{"formula": "C18H9Cl2F3N4O", "sg": "P2_1, #4", "xc": "r2SCAN+rVV10", "main component Vzz of the EFG tensor at O [×10²¹ V/m²]": 13.5, "η of the EFG at O": 0.48, "size of the O NMR quadrupolar coupling CQ [MHz]": 8.36, "highest nuclear quadrupole resonance frequency of oxygen [MHz]": 2.41}
{"formula": "HgP2", "sg": "P-3m1, #164", "xc": "r2SCAN+rVV10", "main component Vzz of the EFG tensor at P [×10²¹ V/m²]": -5.85, "η of the EFG at P": 0.00}